Calculated properties

Cs2Cd2SSe2 (C2/m), +2% biaxial strain in the (100) plane
functional: SevenNet-0+D3(BJ) (machine-learned potential)
strain energy per atom: 2.729 meV atom⁻¹
mean in-plane normal stress in the tension-positive convention: 0.631 GPa